BaCa2V2O8 [R-3, no. 148] / r²SCAN / electric field gradient V_zz at Ba -19.1 ×10²¹ V/m² / Ba quadrupolar asymmetry parameter η_Q 0.00 / absolute value of the nuclear quadrupole coupling constant of barium 109 MHz / Ba NQR frequency ν_NQR (highest line) 54.6 MHz / electric field gradient V_zz at Ca -0.049 ×10²¹ V/m² / Ca quadrupolar asymmetry parameter η_Q 0.00
Sc4Ge3 [I-43d, no. 220] / r²SCAN / elastic modulus c11 183 GPa / elastic modulus c12 39.6 GPa / elastic modulus c44 46.7 GPa
La2Ir4CuGa3 [P-4m2, no. 115] / r²SCAN / imaginary part of the interband dielectric function at 0.5 eV 54 / imaginary part of the interband dielectric function at 0.75 eV 35 / imaginary part of the interband dielectric function at 1 eV 28 / imaginary part of the interband dielectric function at 1.25 eV 28 / imaginary part of the interband dielectric function at 1.5 eV 26 / imaginary part of the interband dielectric function at 2 eV 25
Pd6ZnIn [P4/mmm, no. 123] / r²SCAN / real part of the dielectric function at 633 nm -9.9 / ε″(633 nm) 24
Pr2Re3B6 [C2/c, no. 15] / r²SCAN / Pr-5d N(E_F) per eV per Pr atom 0.35 / Re-5d N(E_F) per eV per Re atom 0.90 / B-2p N(E_F) per eV per B atom 0.13
Ni2NbBO6 [Pnma, no. 62] / r2SCAN+U / Néel temperature T_N 16 K / magnetic transition temperature from mean-field theory (MFT) 23 K / Curie–Weiss θ 10 K / spin-wave bandwidth 9.8 meV / maximum magnon velocity 1.2 km/s
Ta3AsS3 [P6_3/m, no. 176] / r²SCAN / G-modulus 56.9 GPa / Young's modulus (Y) 144 GPa / transverse contraction ratio 0.27 / calculated density 8.50 g/cm^3 / bulk modulus 102 GPa / elastic anisotropy index Aᵁ 0.48
La2Cu2In3 [C2/m, no. 12] / r²SCAN / mean atoms-in-molecules (AIM) charge on La 1.30 e / mean atoms-in-molecules (AIM) charge on Cu -0.70 e / mean atoms-in-molecules (AIM) charge on In -0.40 e